Calculated properties

[DFT-r2SCAN] K2Li2TiO4 (space group P21/c, monoclinic): computed band gap = 4.91 eV
[r2SCAN+rVV10] Ba5Ru2O9I2(10-17) surface (space group R-3m, rhombohedral) (remark: perhaps lowered by a distortion): surface energy = 0.82 J/m2
[DFT-r2SCAN] UReB4 (space group Cmmm, orthorhombic): bulk modulus = 254 GPa
[a learned potential, on a structure that the potential relaxed and DFT didn't] Ta15C16 (space group Im-3m, cubic): volume by a learned potential, on a structure that it relaxed and DFT didn't = 11.25 Å³ per atom, formation energy by a learned potential, on a structure that it relaxed and DFT didn't = -0.616 eV per atom, energy above rivals by a learned potential, on a structure that it relaxed and DFT didn't = 97 meV per atom
[DFT-r2SCAN] AuGa15As15I (space group Cm), (310) surface: surface energy = 0.54 J/m2
[r2SCAN0] pyrite-type PdF2: computed least direct gap = 4.77 eV, density = 6.39 g/cm³, energy above competing phases = -279 meV/atom; vs experiment: PdF2 (rutile, P42/mnm): density 5.85 g/cm³
[r2SCAN+U] Li2NiO3 (space group C2/c): shear modulus = 92 GPa, Young's modulus = 224 GPa
[DFT-r2SCAN] V2O3(SO4)2 (space group P21/c): density = 2.77 g/cm³, energy above competing phases = -57 meV/atom, cohesive energy = 4.96 eV/atom
[DFT-HSE06] Cs2PdSe2 (space group P21/m): computed least direct gap = 1.90 eV, computed band gap with spin-orbit coupling = 1.80 eV
[r2SCAN+rVV10] Tl2MoO4 (space group C2, monoclinic): bulk modulus = 29 GPa
[DD-r2SCANH with spin-orbit coupling] alpha-HgI2 (space group P42/nmc, tetragonal): computed band gap = 2.14 eV; vs experiment: band gap 2.15 eV (tetragonal)
[DFT-r2SCAN] Ba4RhPt3Si3Sb (space group R3, rhombohedral): volume = 26.0 Å³/atom
[r2SCAN+rVV10] ScNbGe2 (space group Pmn21, orthorhombic): density = 6.75 g/cm³, energy above competing phases = 100 meV/atom, cohesive energy = 5.44 eV/atom, states at Fermi level = 0.15 per eV per atom
[DFT-r2SCAN] Mg3ZnTe4(110) surface (space group I-42m, tetragonal): surface energy = 0.36 J/m2
[DFT-r2SCAN] NaNbN2 (space group P21/c, monoclinic): bulk modulus = 76 GPa
[the study of adsorption in HSE06 (starting from r2SCAN's structures)] ZnAl2SnAs4 (space group I-42m), (102) surface: adsorption energy of H by HSE06 = -0.14 eV